According to DFT (r2SCAN), zinc aluminum fluoride (ZnAlF6) (space group R-3, rhombohedral) has a size of the Al NMR quadrupolar coupling CQ of 0.173 MHz, a max. NQR freq. (Al) of 0.052 MHz, a zz component of the F electric-field-gradient tensor in its principal axis system of 12.0 ×10²¹ V/m² and a (Vxx − Vyy)/Vzz at the F site of 0.50.